We ran DFT (r2SCAN) on the Si3B22C4 (010) surface (space group #8) and found that its ionization energy is 4.84 eV.